WZ Al0.75Sc0.25N(0001) between (0001)-oriented zirconium plates with no voltage across them, t = 8 cation layers, cation-ordered alloy (minority species in zigzag chains), Zr (hcp) strained to lattice-match the film, monodomain state by RPBE on r2SCAN+rVV10 geometries (remark: the same calculation in r2SCAN+rVV10 missed its lab check; an interface reacted; includes any change in the interface's bonding) -> electron barrier change ΔΦ_n upon polarization switching (away from the electrode minus toward it) -0.84 eV
wurtzite AlN(0001) capacitor with short-circuited Pt(001) electrodes, monodomain ferroelectric 8 cation layers thick, fcc Pt constrained to its in-plane lattice, abrupt interfaces by r2SCAN+rVV10 (remark: this method missed its lab check; includes any change in the interface's bonding) -> electron barrier change ΔΦ_n upon polarization switching (away from the electrode minus toward it) -0.17 eV, n-type Schottky barrier shift for P away from the electrode relative to P toward it, rescaled to a thick ferroelectric layer -0.17 eV, eff. screening length -0.006 Å
short-circuited NbN(111)/wz-Ga0.67Sc0.33N(0001)/NbN(111) heterostructure with each electrode terminated by its N plane, 8-cation-layer film, minority cations ordered in zigzag chains, NaCl-type NbN electrodes strained to the film's lattice, monodomain, sharp interfaces by RPBE on r2SCAN+rVV10 geometries (remark: the same calculation in r2SCAN+rVV10 missed its lab check; the electrode is strained by up to 6.2%; an electrode reconstructed; includes any change in the interface's bonding) -> electron barrier change ΔΦ_n upon polarization switching (away from the electrode minus toward it) 0.52 eV
wurtzite AlN(0001) capacitor with short-circuited Ta(110) electrodes, thickness 8 cation planes, bcc-Ta strained in plane to the ferroelectric, atomically sharp interfaces, monodomain by PBEsol with a finer k-mesh on r2SCAN+rVV10 geometries (remark: the same calculation in r2SCAN+rVV10 missed its lab check; includes any change in the interface's bonding) -> electron barrier change ΔΦ_n upon polarization switching (away from the electrode minus toward it) -0.56 eV
MFM capacitor at V = 0 (film: Pca21 HfO2 (111), both electrodes: Ru (0001)), 6 cation layers thick, hcp Ru strained to match the film, abrupt interfaces, single domain, polarization relative to cubic fluorite by PBEsol on r2SCAN+rVV10 geometries (remark: the same calculation in r2SCAN+rVV10 missed its lab check; includes any change in the interface's bonding) -> electron barrier change ΔΦ_n upon polarization switching (away from the electrode minus toward it) -0.18 eV
polar o-HfO2(001) (space group Pca2_1) between TaN(001) electrodes in short circuit, monodomain film of 8 cation layers, rocksalt TaN electrodes strained to the film lattice, sharp interfaces, P relative to cubic fluorite by RPBE on r2SCAN+rVV10 geometries (remark: the same calculation in r2SCAN+rVV10 missed its lab check; the electrode is strained by up to 6.4%; an electrode reconstructed; includes any change in the interface's bonding) -> electron barrier change ΔΦ_n upon polarization switching (away from the electrode minus toward it) 0.70 eV
tetragonal P4mm PbTiO3(001) ferroelectric capacitor with Pt(001) electrodes under short-circuit boundary conditions, 17 cation planes thick, ending in TiO2, fcc Pt strained to fit the film, abrupt single-domain model, with Nb in place of all the outermost cations at its top interface, at the top electrode by r2SCAN+rVV10 (remark: this method missed its lab check; includes any change in the interface's bonding) -> electron barrier change ΔΦ_n upon polarization switching (away from the electrode minus toward it) -0.38 eV, n-type Schottky barrier shift for P away from the electrode relative to P toward it, rescaled to a thick ferroelectric layer -0.38 eV, eff. screening length -0.018 Å
a shorted capacitor of tetragonal (P4mm) PbTiO3 (001) between Rh-ended RhAl(001) electrodes, 16 cation planes thick, ending in TiO2 below and PbO above, CsCl-type RhAl strained to fit the film, abrupt single-domain model, at the top electrode by PBEsol on r2SCAN+rVV10 geometries (remark: the same calculation in r2SCAN+rVV10 missed its lab check; the electrode is strained by up to 7.8%; carriers spilled into the film in r2SCAN+rVV10, so barriers and fields reflect a pinned band edge, not the interface; includes any change in the interface's bonding) -> electron barrier change ΔΦ_n upon polarization switching (away from the electrode minus toward it) 0.16 eV